{"formula": "CH2CO(ads) on Ir(111)", "xc": "detailed balance with unit sticking on RPBE//rev-vdW-DF2", "remark": "the same calculation in rev-vdW-DF2 missed its lab check on binding energies", "base-10 logarithm of the desorption rate constant in s⁻¹ at 200 °C": 9.8, "base-10 logarithm of the desorption rate constant in s⁻¹ at 300 °C": 11.3, "base-10 logarithm of the desorption rate constant in s⁻¹ at 400 °C": 12.2}